Simulation summary

Formula	Space group	System	Theory	Remark	Result
Cd<sub>4</sub>Te<sub>3</sub>Se	P-43m	neutral tellurium vacancy, Te-rich growth conditions	r2SCAN+rVV10	-	E<sub>f</sub> 2.8 eV
zircon-type YVO<sub>4</sub>	-	interstitial yttrium	r2SCAN with HSE06 band edges	further charges may be stable	number of unpaired electrons (q = +3) 0.00; number of unpaired electrons (q = +2) 1
TmPtSi(100)	Pnma	top layer Si, then Pt and, on the other side, top layer 2 Tm, then Si	r2SCAN	-	average surface energy 1.79 J/m^2; average isotropic surface stress (positive = tensile) 1.4 N/m
chalcopyrite AgInS<sub>2</sub>(110)	I-42d	top layer AgInS<sub>2</sub>, then AgInS<sub>2</sub>, from the bulk band edges	HSE06	-	conduction band minimum below the vacuum level 4.9 eV
CaAuGa<sub>6</sub>(101)	P4/mmm	top layer a half-occupied layer of Ca, then Ga	r2SCAN	-	mean tensile surface stress (τ<sub>11</sub> + τ<sub>22</sub>)/2 1.3 N/m
SrCaSe<sub>2</sub>	P4/nmm	thulium dopant on a calcium site, in the growth limit that most favours this defect	r2SCAN+rVV10 with HSE06 band edges	further charges may be stable	defect formation energy at mid-gap -1.00 eV
MgCd<sub>3</sub>O<sub>4</sub>	Pmmm	fluorine dopant on an oxygen site, lattice site 1e (0, 0.5, 0), growth environment where the defect forms most readily	r2SCAN with HSE06 band edges	further charges may be stable; Its formation energy is below zero at every Fermi level, so either the crystal takes up this defect in bulk, or a competing phase that would limit it isn't listed	defect formation energy at mid-gap -0.92 eV
Ag2In2Te3S	C2	(110) surface, ending in Te over In, from the bulk band edges	r2SCAN+rVV10	-	ionization potential (IP) 5.3 eV
SrSb<sub>2</sub>F<sub>12</sub>	C2	-	r2SCAN+rVV10	-	calculated minimum direct energy gap 5.87 eV; bandgap calculated with spin–orbit coupling (SOC) 5.78 eV
η-carbide-type Ti<sub>4</sub>Ni<sub>2</sub>O(111)	-	top layer 3 Ti, then TiO<sub>3</sub>	r2SCAN	-	WF 3.4 eV
ZnSnP<sub>14</sub>	Pnma	silicon dopant on a phosphorus site, Wyckoff position 8d at (0.02, 0.58, 0.85), chemical potential limit that minimizes the defect formation energy	r2SCAN with HSE06 band edges	-	defect formation energy at the valence band maximum (q = +1) 1.11 eV; defect formation energy at the valence band maximum (q = 0) 1.42 eV; defect formation energy at the valence band maximum (q = -1) 2.01 eV
ScAlO3 perovskite	Pnma	O vacancy, site 8d at 0.19 0.56 0.69	r2SCAN with HSE06 band edges	-	ZPL (h⁺ capture at q = +1) 3.32 eV; relaxation energy for hole capture in charge state +1 1.17 eV; average vibrational quantum for hole capture by a center of charge +1 66 meV; S (Huang–Rhys, lower bound) for h⁺ capture at q = +1 17.8; classical barrier height E<sub>b</sub> for nonradiative h⁺ capture at q = +1 0.99 eV; emission peak energy for radiative hole capture in charge state +1 2.15 eV
PbMgI<sub>4</sub>	C2/m	-	r2SCAN+rVV10	-	monolayer IP 6.31 eV; electron affinity (EA) of a single layer 3.20 eV; layer thickness between outermost atomic planes 3.61 Å; interlayer d-spacing of the bulk 6.94 Å; shortest interatomic distance between layers 4.12 Å
Sr3W2O9	C2/c	interstitial H	r2SCAN with HSE06 band edges	-	ZPL (h⁺ capture at q = 0) 3.68 eV; relaxation energy for hole capture in charge state 0 0.92 eV; average vibrational quantum for hole capture by a center of charge 0 83 meV; S (Huang–Rhys, lower bound) for h⁺ capture at q = 0 11.1; classical barrier height E<sub>b</sub> for nonradiative h⁺ capture at q = 0 2.05 eV; emission peak energy for radiative hole capture in charge state 0 2.76 eV
InGaAs2	I-42d	Mg on In's site, in the growth that favours it most	r2SCAN+rVV10 with HSE06 band edges	-	defect formation energy at mid-gap 0.40 eV
Ba2LaTaO6	P21/c	(001) surface, ending in 2 O over LaTa, from the bulk band edges	HSE06	-	conduction band minimum below the vacuum level 0.8 eV
La<sub>3</sub>Mo<sub>4</sub>O<sub>16</sub>F	P-1	niobium dopant on a molybdenum site, crystallographic site 2i, (x, y, z) = (0.31, 0.09, 0.01)	HSE06	-	acceptor ionization energy (-/0) 1.22 eV; (-/0) CTL below the CBM 3.87 eV
chalcopyrite CuInTe<sub>2</sub>	-	fluorine dopant on a tellurium site, in the growth limit that most favours this defect	r2SCAN+rVV10 with HSE06 band edges	-	defect formation energy at the valence band maximum (q = +1) 1.32 eV; defect formation energy at the valence band maximum (q = 0) 2.09 eV; defect formation energy at the valence band maximum (q = -1) 2.53 eV; defect formation energy at the valence band maximum (q = -2) 3.84 eV; defect formation energy at the valence band maximum (q = -3) 4.94 eV
Ba<sub>7</sub>Zr(BO<sub>3</sub>)<sub>6</sub>	R-3	niobium dopant on a zirconium site	HSE06	-	(0/+) CTL above the VBM 3.05 eV; donor ionization energy (0/+) 2.70 eV; acceptor ionization energy (-/0) 3.99 eV; (-/0) CTL below the CBM 1.75 eV
BaS<sub>2</sub>	C2/c	neutral barium vacancy, Ba-rich growth conditions	r2SCAN+rVV10	-	E<sub>f</sub> 7.0 eV
Li<sub>3</sub>SbO<sub>4</sub>	P2/c	hydrogen interstitial defect	r2SCAN with HSE06 band edges	-	number of unpaired electrons (q = +1) 0.00; number of unpaired electrons (q = 0) 1; number of unpaired electrons (q = -1) 0.00
Fe(SO4)2	C2/m	(001) surface, ending in O over S	r2SCAN+rVV10	The electron affinity lies outside the usual range, so it may be wrong	E<sub>surf</sub> 0.1 J/m^2
Ba<sub>2</sub>Sn<sub>0.111</sub>Zr<sub>0.889</sub>O<sub>4</sub>	I4/mmm	chemically disordered alloy	HSE06	-	band gap to the lowest conduction band at (0, 0, 1) on the Brillouin zone boundary 4.85 eV
PtGe<sub>2</sub>	Pnnm	Ge<sub>i</sub> diffusion, path: the easiest that leads in all three directions	r2SCAN on a learned potential's paths	-	3D migration barrier 0.41 eV
α-Al<sub>2</sub>O<sub>3</sub>	-	boron dopant on an oxygen site	r2SCAN with HSE06 band edges	further charges may be stable	emission FWHM at room temperature for hole capture in charge state +1 0.88 eV
orthorhombic SrPbO<sub>3</sub>(010)	Pnma	top layer SrO, then O, from the bulk band edges	HSE06	-	ionization potential (IP) 5.1 eV
HfZr3N4	R-3m	-	r2SCAN	-	E<sub>form</sub> -1.9 eV/atom
ZnSnSbP(010)	Cc	top layer Zn, then P	r2SCAN+rVV10	-	E<sub>surf</sub> 0.8 J/m^2
Ni<sub>0.667</sub>Zn<sub>2.333</sub>V<sub>2</sub>O<sub>8</sub>	Cmce	chemically disordered alloy	HSE06	-	calculated electronic band gap 4.2 eV
YSc<sub>3</sub>Se<sub>6</sub>	P2<sub>1</sub>/m	bromine dopant on a selenium site, site multiplicity 2, Wyckoff letter e, coordinates 0.45 0.25 0.11	r2SCAN with HSE06 band edges	-	(0/+) CTL above the VBM 1.14 eV; donor ionization energy (0/+) 0.03 eV
GdGa0.75Sc0.25O3	Pnma	random alloy	r2SCAN	-	average magnitude of the local Gd spin moment (atomic spheres) 6.86 μ_B
Ba2PtGa	R3m	-	r2SCAN+rVV10	-	shortest Pt–Ga distance 2.59 Å; shortest Ba–Ga distance 3.34 Å; shortest Ba–Pt distance 3.34 Å